Q: What does r2SCAN and HSE06 give for PuCl3 (space group P63/m)?
A: The intensity of the strongest IR band is 378 km/mol, the total IR intensity is 704 km/mol and the largest ω_LO among the polar modes is 231 cm-1.